{"compound": "SrPt2SnGe", "space_group": "P4/nmm", "method": "r2SCAN", "ρ [g cm⁻³]": 10.5}